HSE06 hybrid DFT run on corundum (aluminium oxide), complex formed by carbon substituting for aluminum and zirconium substituting for aluminum, charge +1, spin 1/2, about C3 symmetry, nucleus: Al with 6 O at 1.82 to 2.14 Å, 3.19 Å from the atom with the most spin, mean of 3 alike (remark: this charge is never the stable one; the isotropic part lacks core polarization) finished: isotropic component of the aluminum-27 hyperfine interaction = 11.8 MHz, ²⁷Al anisotropic hyperfine constant b (A∥ = a + 2b) = 1.35 MHz
r2SCAN on HSE06 geometries run on aluminum nitride, vanadium substituting for aluminum, charge +1, spin 1/2, about Cs symmetry, nucleus: Al with 4 N at 1.88 to 1.92 Å, 3.12 Å from the atom with the most spin (remark: sensitive to the k-mesh; rough, as it's sensitive to the k-mesh; the isotropic part lacks core polarization) finished: isotropic component of the aluminum-27 hyperfine interaction = 0.62 MHz, ²⁷Al anisotropic hyperfine constant b (A∥ = a + 2b) = 0.43 MHz